formula	space group	system	theory	remark	result
Zr₄AgCu	No. 12	-	DFT-LDA	doubtful: it includes the strain energy of another functional's geometry	heat of formation -0.13 eV atom⁻¹
RuNi₂Si₆(001) surface	No. 71	5.8 Å film	PET-OMat-S (machine-learned potential)	-	surface energy 1.49 J m⁻²